## kesterite Cu2CdGeS4 (space group I-4)
PBEsol+D3 results
energy of formation: -0.51 eV per atom